Calculated properties

At the r2SCAN+rVV10 level, TiPbO4 (No. 13) shows a magnetic moment of 0.0 μB/atom.
At the r2SCAN level, the (132) surface of Ti6InGa2 (C2/m) shows a surface energy per unit area of 1.7 J/m^2.